Computed values

crystal  space group  case  functional  remark  defect formation energy [eV]
HfWO5  Pmc21, orthorhombic  neutral lithium at an interstitial site (Li_i), vs. pure elements, 28 atoms/cell  LDA  doubtful: it includes the strain energy of another functional's geometry  -1.16